Formula & Space group & Theory & Remark & Mixing energy relative to Ba₃SnO and Sr₃SnO in the Pm3̄m structure [meV per atom] \\
\hline
BaSr₂SnO & P4/mmm & hybrid DFT (HSE06) & doubtful: it includes the strain energy of another functional's geometry & 23.62 \\
Ba₂SrSnO & P4/mmm & DFT (PBEsol) & doubtful: the cell and its end members may not have kept one structure & 18.39 \\